Simulation summary

| compound | space group | case | theory | theoretical band gap [eV] |
|---|---|---|---|---|
| Ba1.5Sr0.5In2O5 | Ima2 | random alloy | DFT-HSE06 | 2.24 |
| Sr2V0.5Ti0.5O4 | I4/mmm, tetragonal | random-alloy phase | DFT-HSE06 | 2.58 |